Computed values

At the DFT-r2SCAN level, an Au-for-Ti substitution (Au<sub>Ti</sub>) in tetragonal SrTiO<sub>3</sub> (charge state +1) (remark: such values missed their lab check, which had only other elements) shows an initial-state Sr 3d core-level binding-energy shift relative to the perfect crystal, averaged over 8 atoms 3.4 Å from the defect center of -0.01 eV and an initial-state shift in Ti 2p core-electron binding energy (ΔCEBE) from its perfect-crystal value, for a single atom 4.0 Å from the defect center of 0.08 eV.